Computed values

DFT (PBEsol) run on ordered Al₀.₂Sc₀.₈N (100) surface (I4/m), 10.4 Å thick finished: ionization potential = 3.72 eV
PBE+D3(BJ) run on RbNaHI (110) surface (P4mm), 9.2 Å thick finished: ionization potential = 4.57 eV
DFT (PBEsol) run on TaAl (P4/mmm) finished: density of states within about 0.4 eV of the Fermi energy = 0.431 states/eV per atom
DFT (PBEsol) run on MoSTe, free-standing 2D crystal (remark: doubtful) finished: ionization potential = 4.48 eV
DFT (PBEsol) run on InGa₂As₂Bi (P3m1), substitutional Te on the Bi site, 1 out of 4 (remark: doubtful: it includes the strain energy of another functional's geometry) finished: substitution energy = -0.60 eV
DFT (PBE) run on ordered Sn₀.₅Ge₀.₅O₂ (Cmmm) finished: cell parameter a = 6.526 Å, b-axis length = 6.642 Å, c = 3.082 Å
r2SCAN meta-GGA run on B2 AgCd (110) surface, 11.7 Å thick finished: specific surface energy = 0.81 J/m2
DFT-LDA run on ScZr₂CN₂ (P3m1), neutral Zr vacancy defect (next to 3 C and 3 N), 24 atoms per supercell finished: density of states within about 0.4 eV of the Fermi energy = 0.250 states/eV per atom